{"formula": "orthorhombic molybdenum tetraboride", "sg": "Immm, #71", "xc": "PET-OMat-S (machine-learned potential)", "compression modulus [GPa]": 248}
{"formula": "cubic gallane", "sg": "Fd-3m, #227", "xc": "PBE+D3", "compression modulus [GPa]": 33}
{"formula": "AgPb", "sg": "Pm-3m", "xc": "PET-OMat-S (machine-learned potential)", "compression modulus [GPa]": 47}
{"formula": "cubic Ti4Fe8Sn3C", "sg": "Pm-3m, #221", "xc": "DFT-r2SCAN", "compression modulus [GPa]": 213}
{"formula": "trigonal Mo3CrN4", "sg": "P-3m1, #164", "xc": "SevenNet-l3i5 (machine-learned potential)", "compression modulus [GPa]": 347}
{"formula": "Si6Ge3CSn2", "sg": "Cm", "xc": "PET-OMat-S (machine-learned potential)", "compression modulus [GPa]": 72}
{"formula": "monoclinic In6AlGaAs4Sb4", "sg": "Pm, #6", "xc": "PET-OMAD-S (machine-learned potential)", "compression modulus [GPa]": 48}
{"formula": "GaAl4PSb4", "sg": "R3m", "xc": "MACE-MPA-0+D3(BJ) (machine-learned potential)", "compression modulus [GPa]": 64}
{"formula": "monoclinic In3AuSn", "sg": "Cm, #8", "xc": "MACE-MPA-0 (machine-learned potential)", "compression modulus [GPa]": 38}
{"formula": "In2TeSe", "sg": "P4/mmm", "xc": "DFT-PBEsol", "compression modulus [GPa]": 52}
{"formula": "TiMo3CN3", "sg": "P3m1", "xc": "PET-OMAD-S (machine-learned potential)", "compression modulus [GPa]": 304}
{"formula": "orthorhombic Ba2Sr2MoRuO8", "sg": "Amm2, #38", "xc": "MACE-MPA-0 (machine-learned potential)", "compression modulus [GPa]": 99}
{"formula": "InGa2Al3As2P4", "sg": "P1", "xc": "MACE-MPA-0+D3(BJ) (machine-learned potential)", "compression modulus [GPa]": 88}
{"formula": "tetragonal AlGaAs2", "sg": "P4/mmm, #123", "xc": "DFT (LDA)", "compression modulus [GPa]": 86}
{"formula": "monoclinic CoNi6", "sg": "C2/m, #12", "xc": "MEAM (force field)", "compression modulus [GPa]": 196}
{"formula": "monoclinic Mg4ZnO5", "sg": "C2/m, #12", "xc": "DFT-PBEsol", "compression modulus [GPa]": 166}
{"formula": "rhombohedral HgZn4Te5", "sg": "R3m, #160", "xc": "MACE-MPA-0+D3(BJ) (machine-learned potential)", "compression modulus [GPa]": 50}
{"formula": "SiGe5N8", "sg": "R-3m", "xc": "PET-OMat-S+D3(BJ) (machine-learned potential)", "compression modulus [GPa]": 227}
{"formula": "monoclinic Fe3Ni2", "sg": "C2/m, #12", "xc": "SevenNet-0 (machine-learned potential)", "compression modulus [GPa]": 134, "observed": "Fe0.60Ni0.40 (alloy, Fm-3m): bulk modulus 129 GPa (paramagnetic-state modulus)"}
{"formula": "Ba2SeSO6", "sg": "Pm", "xc": "MACE-MPA-0+D3(BJ) (machine-learned potential)", "compression modulus [GPa]": 51}
{"formula": "Pd", "sg": "Fm-3m", "xc": "PET-OMAD-S (machine-learned potential)", "compression modulus [GPa]": 206, "observed": "bulk modulus 180 GPa (fcc)"}
{"formula": "monoclinic Ta2WMo2", "sg": "Cm, #8", "xc": "EAM (force field)", "compression modulus [GPa]": 247}
{"formula": "In2GaAlO6", "sg": "R3", "xc": "SevenNet-0 (machine-learned potential)", "compression modulus [GPa]": 156}
{"formula": "tetragonal Al2AsPO8", "sg": "I-4, #82", "xc": "MACE-MPA-0 (machine-learned potential)", "compression modulus [GPa]": 23}
{"formula": "orthorhombic Ga2AlAs2Sb", "sg": "Pmn2_1, #31", "xc": "PET-OMAD-S (machine-learned potential)", "compression modulus [GPa]": 59}
{"formula": "ScInAlN3", "sg": "P3m1", "xc": "PET-OMAD-S (machine-learned potential)", "compression modulus [GPa]": 210}
{"formula": "monoclinic WGeSi", "sg": "C2/m, #12", "xc": "PET-OMAD-S (machine-learned potential)", "compression modulus [GPa]": 200}
{"formula": "Bi6Sb2SeSTe10", "sg": "P1", "xc": "PET-OMat-S+D3(BJ) (machine-learned potential)", "compression modulus [GPa]": 34}
{"formula": "orthorhombic In2GaTe3", "sg": "Immm, #71", "xc": "DFT (LDA)", "compression modulus [GPa]": 53}
{"formula": "tetragonal Ca2TiRuO6", "sg": "P4/mmm, #123", "xc": "SevenNet-l3i5 (machine-learned potential)", "compression modulus [GPa]": 177}
{"formula": "orthorhombic TiWTa2Ge4Si4", "sg": "C222, #21", "xc": "PET-OMAD-S (machine-learned potential)", "compression modulus [GPa]": 165}
{"formula": "Ag6AsPS8", "sg": "Pm", "xc": "MACE-MPA-0 (machine-learned potential)", "compression modulus [GPa]": 46}